Simulation summary

Calculations on TaYN$_{2}$O [C2/m] with DFT-PBEsol yield a conduction-band effective mass of 0.44 m_e. With DFT-HSE06, we obtain for GeHfO$_{3}$ [Pm$\bar{3}$m] (at p = 3 GPa) a conduction-band effective mass of 0.30 m_e. Calculations on Au2HgGeS3Se [Cm] with DFT-r2SCAN (remark: doubtful) yield a conduction-band effective mass of 0.43 m_e. With DFT-PBEsol, we obtain for Mg$_{2}$AsP$_{7}$ [P1] (-1% axial strain in the [001] direction) (remark: doubtful: the gap is so narrow that the bands may be inverted) a conduction-band effective mass of 0.36 m_e. With rVV10, we obtain for LiHfRhPb [F-43m] a conduction-band effective mass of 2.58 m_e. With DFT (LDA), we obtain for cubic CaSiO$_{3}$ perovskite [Pm$\bar{3}$m] (-2.25% (001) biaxial strain, out-of-plane dimension fixed) a conduction-band effective mass of 0.43 m_e. With HSE06+D3(BJ), we obtain for C$_{6}$H$_{2}$F$_{4}$O$_{2}$ [P2$_{1}$/c] ((010) biaxial strain, ε = +2%) a conduction-band effective mass of 0.61 m_e. Calculations on Ag2SbScSe4 [Ama2] with EV93 yield a conduction-band effective mass of 0.91 m_e. With DFT-r2SCAN, we obtain for NaInGa4Se8 [P-42m] a conduction-band effective mass of 0.19 m_e. With r2SCAN+D3(BJ), we obtain for NaLiV2Se3S [C2/m] (-1.5% biaxial strain in the (001) plane) a conduction-band effective mass of 0.93 m_e. With WC, we obtain for ZnMgC$_{2}$N$_{4}$ [R$\bar{3}$m] a conduction-band effective mass of 0.85 m_e. With DFT (LDA), we obtain for Ag$_{2}$GeS$_{3}$ [Cmc2$_{1}$] a conduction-band effective mass of 0.12 m_e.